DFT results

Crystal & Space group & Case & Theory & Density of states within about 0.4 eV of the Fermi energy [states/eV per atom] \\
\hline
Mn2FeCo & Cm & - & GGA-PBEsol & 1.261 \\
IrNi3Se8 & - & neutral Se vacancy (next to 3 Ni) in a sheet, 36-atom cell & MS-B86bl & 0.476 \\